| Crystal | Case | Theory | max. host atom displacement (combined effect of all F in the cell) [Å] | E_strain of the host lattice (whole cell, due to all F atoms) [eV] |
|---|---|---|---|---|
| atomic fluorine on Rh(100) | most favorable site of the most weakly adsorbed atom at a surface coverage of 10.4 F atoms per nm² (6 per supercell), the rest left on the surface | rev-vdW-DF2 | 0.09 | 0.28 |